Simulation summary

crystal, case, method, remark, result
gaseous PtBr, -, ωB97M-V//PBE0-D3(BJ), spin-orbit coupling is treated only roughly; the program warned about an electronic state, ground-state spin multiplicity 2
gaseous CrF⁺, cation of: chromium monofluoride, ωB97M-V//ωB97X-D3(BJ), -, spin multiplicity of the ground state 5
gaseous MoOCl3⁻, anion of: trichlorooxomolybdenum, ωB97M-V//ωB97X-D3(BJ), -, spin multiplicity of the ground state 3
gaseous Co(O)H2, name: dihydridooxocobalt, ωB97M-V//ωB97X-D3(BJ), "a species has a lower, rearranged form; the neutral has a lower form", spin multiplicity of the ground state 2
gaseous Sn(NMe2), -, ωB97M-V//PBE0-D3(BJ), -, ground-state spin multiplicity 2
gaseous PtF2⁺, cation of: platinum difluoride, ωB97M-V//ωB97X-D3(BJ), -, spin multiplicity of the ground state 4
gaseous Zn(acac)⁻, anion of: (acetylacetonato)zinc, ωB97M-V//ωB97X-D3(BJ), -, spin multiplicity of the ground state 1
gaseous RhF2, name: rhodium difluoride, ωB97M-V//ωB97X-D3(BJ), -, spin multiplicity of the ground state 4
gaseous Ir(hfac)(CO)⁺, cation of: carbonyl(hexafluoroacetylacetonato)iridium, ωB97M-V//ωB97X-D3(BJ), -, spin multiplicity of the ground state 2
gaseous TaF3Cl⁻, anion of: chlorotrifluorotantalum, ωB97M-V//ωB97X-D3(BJ), -, spin multiplicity of the ground state 1
gaseous WOCl2, -, ωB97M-V//PBE0-D3(BJ), a ground state's spin is unsure, ground-state spin multiplicity 3
gaseous SiCl2(NiPr2)⁺, cation of: dichloro(diisopropylamido)silicon, ωB97M-V//ωB97X-D3(BJ), -, spin multiplicity of the ground state 1
gaseous CoCl2(py), py: pyridine, ωB97M-V//PBE0-D3(BJ), -, ground-state spin multiplicity 4
gaseous HfCp(NMe2)2⁻, anion of: (cyclopentadienyl)bis(dimethylamido)hafnium, ωB97M-V//ωB97X-D3(BJ), more diffuse functions might bind the anion more; the ion is at best metastable, spin multiplicity of the ground state 1
gaseous Nb(NtBu)⁻, anion of: (tert-butylimido)niobium, ωB97M-V//ωB97X-D3(BJ), -, spin multiplicity of the ground state 3
gaseous MoCp(NH2)2⁻, anion of: diamido(cyclopentadienyl)molybdenum, ωB97M-V//ωB97X-D3(BJ), a ground state's spin is unsure, spin multiplicity of the ground state 3
gaseous RhCp(PMe3), name: (cyclopentadienyl)(trimethylphosphine)rhodium, ωB97M-V//ωB97X-D3(BJ), a ground state's spin is unsure, spin multiplicity of the ground state 3
gaseous Ta(NtBu)F2⁻, anion of: (tert-butylimido)difluorotantalum, ωB97M-V//ωB97X-D3(BJ), -, spin multiplicity of the ground state 1
gaseous Ru(allyl)(cod)⁻, "anion of: (allyl)(1,5-cyclooctadiene)ruthenium", ωB97M-V//ωB97X-D3(BJ), -, spin multiplicity of the ground state 1
gaseous Rh(acac)(NH2)2, acac: acetylacetonate, ωB97M-V//ωB97X-D3(BJ), -, ground-state spin multiplicity 3
gaseous Nb(CH3O)4(HCHO), -, ωB97M-V//ωB97X-D3(BJ), -, ground-state spin multiplicity 2
gaseous MoCl3I, -, ωB97M-V//ωB97X-D3(BJ), -, ground-state spin multiplicity 3
gaseous SnF(OH), name: fluoro(hydroxo)tin, ωB97M-V//ωB97X-D3(BJ), -, spin multiplicity of the ground state 1
gaseous RhS, name: rhodium monosulfide, ωB97M-V//ωB97X-D3(BJ), -, spin multiplicity of the ground state 4